First-principles data

Q: What does r²SCAN give for V2CGe (space group C2/m, #12)?
A: The shortest distance from V to another atom is 2.012 Å.